Calculated properties

According to r²SCAN, a neutral missing Zn atom in ordered Mg0.25Zn0.75Se in I-42m (Wyck. 2b, frac. coords. 0 0 0.5, Zn-rich environment) has a defect formation energy (no ionic relaxation) of 4.12 eV and a change in total magnetic moment of 1.9 μ_B.
According to r²SCAN, a neutral missing Ga atom in orthorhombic Sr2ScGaO5 (at the Ga-rich extreme) has a defect formation energy (no ionic relaxation) of 10.02 eV and a change in total magnetic moment of 1 μ_B.
At the r²SCAN level, a neutral B vacancy in CaAl2O(BO3)2 in R-3c (B-rich) shows a defect formation energy (no ionic relaxation) of 11.84 eV and a change in total magnetic moment of 1 μ_B.
At the r2SCAN+rVV10 level, a neutral missing Ga atom in ordered In0.875Ga0.125P in F-43m (at the Ga-rich extreme) shows a defect formation energy (no ionic relaxation) of 4.92 eV.
At the r²SCAN level, a neutral missing S atom in Zr9S2 in I4_1/amd (at the S-rich extreme) shows a defect formation energy (no ionic relaxation) of 5.10 eV and a change in total magnetic moment of 0.0 μ_B.
According to r²SCAN, a neutral missing Y atom in YCu4Al8 in I4/mmm (at the Y-rich extreme) has a defect formation energy (no ionic relaxation) of 2.79 eV and a change in total magnetic moment of 0.0 μ_B.
At the r2SCAN+rVV10 level, a neutral missing Se atom in ordered GeSe0.5S0.5 in R3m (at the Se-rich extreme) shows a defect formation energy (no ionic relaxation) of 2.61 eV and a change in total magnetic moment of 0.0 μ_B.
At the r²SCAN level, a neutral missing O atom in Ba2SrIrO6 in C2/m (under O-rich conditions, 4i site with fractional coordinates 0.28, 0, 0.22) shows a defect formation energy (no ionic relaxation) of 3.87 eV.
At the r²SCAN level, a neutral missing N atom in Ca2Si5N8 in Cc (lattice site 4a (0.49 0.14 0.93), μ_N at the N-rich limit) shows a defect formation energy (no ionic relaxation) of 5.22 eV and a change in total magnetic moment of 1 μ_B.
At the r²SCAN level, a neutral missing O atom in PbTi2O6 in C2/m (under O-rich conditions, 4i site with fractional coordinates 0.02, 0, 0.69) shows a defect formation energy (no ionic relaxation) of 3.53 eV and a change in total magnetic moment of 0.0 μ_B.
At the r2SCAN+rVV10 level, a neutral missing Te atom in In2TeS2 in I4_1md (at the Te-rich extreme) shows a defect formation energy (no ionic relaxation) of 2.38 eV and a change in total magnetic moment of 0.0 μ_B.
According to r²SCAN, a neutral S vacancy in GaMo4S8 in F-43m (site 16e at 0.14 0.14 0.14, S-rich) has a defect formation energy (no ionic relaxation) of 3.77 eV and a change in total magnetic moment of 0.0 μ_B.